Ca3MgSi2O8 (P21/c), (10-2) surface
functional: r2SCAN
surface energy per unit area: 1.23 J m-2